Simulation summary

r2SCAN gives CdAl₃B₄O₁₂ in R32, rhombohedral a ΔEf of -2.66 eV per atom. r2SCAN gives PtPd₂W in P4mm, tetragonal a ΔEf of -0.14 eV per atom. r2SCAN gives BiZrHf in Pnma, orthorhombic a ΔEf of -0.30 eV per atom. r2SCAN predicts that GdGeSbO₆ in P312, trigonal has a ΔEf of -2.33 eV per atom. r2SCAN predicts that Rb₂PbO₆H₆ in R3̄, rhombohedral has a ΔEf of -1.26 eV per atom. r2SCAN gives Zr2VAgN in P4/mmm a ΔEf of -0.79 eV per atom. r2SCAN predicts that Ba3Ga2NbO9 in P-3m1 has a ΔEf of -2.67 eV per atom. r2SCAN gives LiBiCu2O4 in P4/nmm a ΔEf of -1.18 eV per atom.